Simulation summary

| Compound | Symmetry | Method | net magnetization [μ_B/atom] | observed |
|---|---|---|---|---|
| trigonal PuCrAgO6 | P-31c | r2SCAN+U | 0.33 | - |
| Pd3Pt4In | I4/mmm | r2SCAN | 0.10 | - |
| Cs2CrBrCl5 | Fmm2 | r2SCAN+U+rVV10 | 0.22 | - |
| monoclinic SnAg2F8 | C2/m | r2SCAN | 0.00 | - |
| orthorhombic Al8Co2Ce | Pbam | r2SCAN | 0.00 | - |
| orthorhombic ZnV3N | Cmcm | r2SCAN | 0.00 | - |
| orthorhombic Cu17Ca7O24 | Pmm2 | r2SCAN+U | 0.00 | - |
| RbLiMoCl6 | C2 | r2SCAN+U+rVV10 | 0.22 | - |
| Cs3AmF7 | Cm | r2SCAN | 0.45 | - |
| CrHf3Se6 | R-3 | r2SCAN | 0.00 | - |
| trigonal MnTlSbCl6 | P312 | r2SCAN+U+rVV10 | 0.00 | - |
| rhombohedral Ni17Y2 | R-3m | r2SCAN | 0.47 | Ni17Y2 (P63/mmc): saturation moment per atom 0.26 μB |